compound; case; method; remark; ε(+1/0) − E_VBM(β-Ga2O3) [eV]; transition level below conduction band of β-Ga2O3 (+1/0) [eV]; +1/0 CTL referenced to the VBM of amorphous Al2O3 [eV]; conduction band minimum of amorphous Al2O3 minus the (+1/0) charge transition level [eV]
an O vacancy near the interface of amorphous Al2O3 on β-Ga2O3(-201); 3.4 Å into the amorphous Al2O3 from interface 2, at a site bonded to 3 Al; HSE06 hybrid DFT; "one site in one model; a metastable level; this method missed its lab check"; 3.75; 0.44; 3.04; 2.40